Formula & Space group & System & Method & Remark & Result \\
\hline
cubic LuN$_2$ & Fm-3m & - & PET-OMat-S (machine-learned potential) & doubtful: the cell is unstable against strain in DFT & elastic constant C11 69.46 GPa; elastic constant C12 178.9 GPa; elastic constant C44 56.15 GPa \\
rhombohedral NaNdO$_2$ & R-3m & - & PBEsol+SOC & - & net moment 0.74 μB/atom \\
monoclinic Ag$_2$AlGaO$_4$ & P2/m & - & TASK & - & computed smallest direct gap 2.080 eV \\
orthorhombic PtPdGe$_2$ & Pmn2$_1$ & biaxial ε$_∥$ = +1.5%, (001) plane & DFT (PBEsol) & - & density of states within about 0.2 eV of the Fermi level 0.255 states/eV per atom; energy relative to the unstrained cell 4.723 meV/atom; mean in-plane stress, positive in tension 3.061 GPa \\
trigonal Nb$_3$Mn$_5$Co$_3$Zn & P3m1 & - & DFT-LDA & - & net moment 0.00 μB/atom \\
monoclinic La$_3$Ru$_2$Ge$_3$ & C2/m & using the La$_3$Ru$_2$Sn$_3$ cell parameters & r2SCAN+SOC & - & density of states within about 0.2 eV of the Fermi level 0.398 states/eV per atom \\
rhombohedral TaNbMo$_{12}$ & R-3 & biaxial ε$_∥$ = -0.75%, (0001) plane & DFT (PBEsol) & - & volume 15.5 Å³/atom \\
rhombohedral AgIn$_2$H$_7$ & R-3m & - & DFT (PBEsol) & - & density of states within about 0.2 eV of the Fermi level 0.206 states/eV per atom \\